When SiI4 adsorbed at the Ru/Si-terminated (110) face of CsCl-type RuSi is calculated with detailed balance with unit sticking on r²SCAN+rVV10//rev-vdW-DF2 (remark: the same calculation in rev-vdW-DF2 missed its lab check on binding energies; a pose with a barely broken bond is lower; some starts fell apart, so it may be short-lived), the log10 of the desorption rate constant in s⁻¹ (200 °C) is 2.7, the log10 of the desorption rate constant in s⁻¹ (300 °C) is 5.1 and the log10 of the desorption rate constant in s⁻¹ (400 °C) is 6.7. We ran HSE06 + transition-state theory with r²SCAN prefactors on vacant O site in low-density amorphous InGaZnO4 (mass density 5.53 g/cm³) (N = 168 atoms, sample 8) (remark: a learned potential made the glass; not checked against measurements) and found that its log10 of the defect's diffusivity in cm²/s (at 100 °C, Fermi level at the conduction band minimum, with trapping at charge 0) is -22.5, its log10 of the defect's diffusivity in cm²/s (at 200 °C, Fermi level at the conduction band minimum, with trapping at charge 0) is -18.2, its log10 of the defect's diffusivity in cm²/s (at 300 °C, Fermi level at the conduction band minimum, with trapping at charge 0) is -15.3 and its log10 of the defect's diffusivity in cm²/s (at 400 °C, Fermi level at the conduction band minimum, with trapping at charge 0) is -13.3.